With r2SCAN, we obtain for an O vacancy near the SiO2/Si3N4 interface (5.2 Å from interface 2 in a-SiO2, coordinated by 2 Si) (remark: one site in one model; one charge is only metastable; the same calculation in HSE06 missed its lab check) a transition level above valence band of amorphous Si3N4 (+1/0) of -0.74 eV.